Within r²SCAN+rVV10, the etch step HF(g) → F (on 1 Ru) + H (on 1 O) (HF splitting its H-F bond, starting over Ru and O) on Ru(0001), with a quarter layer of O in hcp hollows (2×2) (1.01 nm² cell) is found to have a q_Bader(Ru, reacting atom) at the TS of 0.21 e, a q_Bader(O, reacting atom) at the TS of -1.09 e, a q_Bader(F, reacting atom) at the TS of -0.70 e and a q_Bader(H, reacting atom) at the TS of 0.67 e.